Computed values

HISS predicts that the (100) surface of Mn2Ga5 (space group P4/mbm) (4.3 Å film) has a vacuum work function of 4.23 eV.
r²SCAN gives the (100) surface of Ti4Mo (space group I4/m) (10.7 Å film) a vacuum work function of 3.75 eV.
r²SCAN gives the (100) face of CaPtAl (space group P4/nmm) (4.2 Å film) a vacuum work function of 2.71 eV.
DFT-LDA gives the (111) face of YGa3 (space group Pm-3m) (14.6 Å film) a vacuum work function of 4.00 eV.
HSE predicts that the (11-20) face of Nb2CuCS2 (space group P3m1) (8.3 Å film) has a vacuum work function of 4.59 eV.
HSE predicts that the (100) face of TaPt2Ni (space group Pmmn) (11.0 Å film) has a vacuum work function of 4.94 eV.
GGA-PBEsol gives the (10-11) face of Co5Te6 (space group R-3) (10.8 Å film) a vacuum work function of 4.57 eV.
GGA-PBEsol gives the (0001) face of Fe2Co3 (space group R-3m) (12.1 Å film) a vacuum work function of 4.41 eV.
vdW-DF gives the (0001) face of Sr3MnN3 (space group P63/m) (5.2 Å film) a vacuum work function of 1.36 eV.
GGA-PBEsol gives the (110) surface of Fe5Pt4Pd (space group P2/m) (4.6 Å film) a vacuum work function of 5.15 eV.
r²SCAN predicts that the (110) surface of Mn2TiS4 (space group C2/m) (9.4 Å film) (remark: doubtful) has a vacuum work function of 5.00 eV.
rMS-RPBEl predicts that a (110) surface slab of AuZn2Ga (about 7 Å thick, with Hf for the outermost Au) has a vacuum work function of 3.55 eV.
MVS predicts that the (11-20) face of BaSbAs (space group P3m1) (7.2 Å film) has a vacuum work function of 3.09 eV.
HSE predicts that the (001) face of LaPdIn2 (space group Cmcm) (7.5 Å film) has a vacuum work function of 3.80 eV.
r²SCAN predicts that the (11-20) surface of LaPdAuAg (space group R3m) (11.5 Å film) has a vacuum work function of 3.72 eV.
GGA-PBEsol predicts that the (100) face of CaPd2SiP (space group I4mm) (8.2 Å film) has a vacuum work function of 4.18 eV.